DFT results

rock-salt HfN (Fm-3m) was studied in rev-vdW-DF2, where its Poisson's ratio (Voigt–Reuss–Hill average) equals 0.254, its v_L (polycrystal) equals 6.031 km s⁻¹, its polycrystalline transverse sound velocity equals 3.463 km s⁻¹ and its θ_D^el equals 507.2 K. Measurements on HfN (Fm-3m) find a Poisson's ratio of 0.25 (cubic) and a Debye temperature of 291 K (NaCl type, 298 K, diffraction, X-ray Debye-Waller factors). B2 LiMg (Pm-3m) was studied in r²SCAN, where its Poisson's ratio (Voigt–Reuss–Hill average) equals 0.222, its v_L (polycrystal) equals 6.293 km s⁻¹, its polycrystalline transverse sound velocity equals 3.761 km s⁻¹ and its θ_D^el equals 454.9 K.